Calculated properties

HSE06, on the structure from r²SCAN, of the electrons alone, at long wavelengths predicts that ZnSnF4 [Pnna, no. 52] has a HSE06-calculated refractive-index anisotropy Δn of 0.143 and a HSE06 refractive index of 1.749.
HSE06, on the structure from r²SCAN+rVV10, of the electrons alone, at long wavelengths gives GeSe2 (germanium diselenide) [P21/c, no. 14] a HSE06-calculated refractive-index anisotropy Δn of 0.290 and a HSE06 refractive index of 2.451. Experiment gives GeSe2 (phase not stated) a refractive index of 2.83 (at 589 nm, middle principal value).
HSE06, on the structure from r²SCAN+rVV10, of the electrons alone, at long wavelengths gives rhombohedral germanium selenide a HSE06-calculated refractive-index anisotropy Δn of 0.249 and a HSE06 refractive index of 4.683. In the lab, GeSe (Pnma) shows a refractive index of 4.25 (at 589 nm).
HSE06, on the structure from r²SCAN, of the electrons alone, at long wavelengths predicts that KNb(BO3)2 [R-3, no. 148] has a HSE06-calculated refractive-index anisotropy Δn of 0.286 and a HSE06 refractive index of 1.797.
HSE06, on the structure from r²SCAN, of the electrons alone, at long wavelengths predicts that K3TaNb2B6O18 [Pc, no. 7] has a HSE06-calculated refractive-index anisotropy Δn of 0.018 and a HSE06 refractive index of 1.737.
HSE06, on the structure from r²SCAN, of the electrons alone, at long wavelengths predicts that K5V10O27F [Pm] has a HSE06-calculated refractive-index anisotropy Δn of 0.411 and a HSE06 refractive index of 1.889.
HSE06, on the structure from r²SCAN, of the electrons alone, at long wavelengths gives V2O3(SeO3)2 [P21/c, no. 14] a HSE06-calculated refractive-index anisotropy Δn of 0.422 and a HSE06 refractive index of 2.035.
HSE06, on the structure from r²SCAN, of the electrons alone, at long wavelengths predicts that LiBO2 (lithium metaborate) [R-3m, no. 166] has a HSE06-calculated refractive-index anisotropy Δn of 0.165 and a HSE06 refractive index of 1.543.
HSE06, on the structure from r²SCAN, of the electrons alone, at long wavelengths predicts that orthorhombic-I hafnia has a HSE06-calculated refractive-index anisotropy Δn of 0.046 and a HSE06 refractive index of 2.108. Experiment gives HfO2 (phase not stated) a refractive index of 1.95 (infrared).
HSE06, on the structure from r²SCAN+rVV10, of the electrons alone, at long wavelengths predicts that GeTe [P63mc] has a HSE06-calculated refractive-index anisotropy Δn of 0.785 and a HSE06 refractive index of 3.982. Experimentally, GeTe (R3m) has a refractive index of 6.
HSE06, on the structure from r²SCAN+rVV10, of the electrons alone, at long wavelengths predicts that SnGeTe2 [Cm, no. 8] has a HSE06-calculated refractive-index anisotropy Δn of 0.441 and a HSE06 refractive index of 5.828.
HSE06, on the structure from r²SCAN+rVV10, of the electrons alone, at long wavelengths predicts that HfGeS3 [R3c, no. 161] has a HSE06-calculated refractive-index anisotropy Δn of 0.182 and a HSE06 refractive index of 3.190.